With PBEsol on HSE06 geometries, we obtain for a substitutional Zn impurity at the Si site in 4H-silicon carbide (4H crystal, hexagonal (h) silicon lattice site, Q = -1, electron spin 1/2, roughly Cs defect geometry) (remark: a mean over unlike nuclei or directions) a total net spin on carbon atoms of 0.84 electrons, a total net spin on silicon atoms of 0.08 electrons and a total net spin on zinc atoms of 0.08 electrons.
Calculations on an interstitial C atom in zinc-blende GeSi (space group F4̄3m) (spin-1/2 center in the ordered alloy, +1 charge state, symmetry close to C_2v) with r2SCAN on HSE06 geometries (remark: sensitive to the k-mesh) yield a total net spin on carbon atoms of 0.55 electrons, a total net spin on germanium atoms of 0.25 electrons and a total net spin on silicon atoms of 0.20 electrons.
Calculations on a substitutional C impurity at the N site complexed with a vacancy on the O sublattice in sinoite (disilicon dinitride oxide) (spin-1/2 center with charge +2 and roughly C1 symmetry) with HSE06 yield a total net spin on carbon atoms of 0.80 electrons, a total net spin on nitrogen atoms of 0.09 electrons, a total net spin on oxygen atoms of 0.06 electrons and a total net spin on silicon atoms of 0.06 electrons.
Calculations on F on a lattice site in carbon (space group Fd3̄m) (defect charge -1, total spin 1, approximate point group C3v) with HSE06 yield a total net spin on carbon atoms of 1.87 electrons and a total net spin on fluorine atoms of 0.13 electrons.
With HSE06, we obtain for a substitutional C impurity at the O site complexed with a substitutional F impurity at the O site in monoclinic hafnium oxide (space group P2₁/c) (+2 charge state, spin-1/2, at O sites with 3 and 3 Hf neighbors at average distances of 2.08 and 2.08 Å respectively, near-C1 symmetry) a total net spin on carbon atoms of 0.73 electrons, a total net spin on fluorine atoms of 0.01 electrons, a total net spin on hafnium atoms of 0.07 electrons and a total net spin on oxygen atoms of 0.19 electrons.
Calculations on a substitutional C impurity at the N site complexed with a substitutional Ge impurity at the Si site in beta-silicon nitride (0 charge state, spin-1/2, at the N site with 3 Si neighbors at an average distance of 1.73 Å, near-Cs symmetry) with HSE06 yield a total net spin on carbon atoms of 0.74 electrons, a total net spin on germanium atoms of 0.01 electrons, a total net spin on nitrogen atoms of 0.21 electrons and a total net spin on silicon atoms of 0.04 electrons.
Calculations on interstitial C next to interstitial H in diamond cubic Si (space group Fd-3m) (charge 0, spin 1/2, about C1 symmetry) with DD-PBE0 on HSE06 geometries yield a total net spin on carbon atoms of 0.02 electrons, a total net spin on hydrogen atoms of 0.00 electrons and a total net spin on silicon atoms of 0.98 electrons.
Calculations on a substitutional C impurity at the Si site complexed with a vacancy on the O sublattice in alpha-quartz silica (spin-1/2 center with charge -1 and roughly C1 symmetry) with DD-PBE0 on HSE06 geometries yield a total net spin on carbon atoms of 0.72 electrons, a total net spin on oxygen atoms of 0.21 electrons and a total net spin on silicon atoms of 0.07 electrons.